Crystal & Symmetry & Functional & Enthalpy of mixing ΔH$_{mix}$ from the R$\bar{3}$m end members Mn$_2$BiS and Mn$_2$BiSe [meV per atom] & ν$_{VRH}$ & Longitudinal wave speed c$_L$ in a polycrystal [km/s] & Polycrystalline shear wave velocity [km/s] & θ$_D$ from elastic constants [K] \\
\hline
Mn6Bi3SeS2 & C2/m & DFT (PBEsol) & -2.851 & 0.265 & 3.718 & 2.103 & 266.1 \\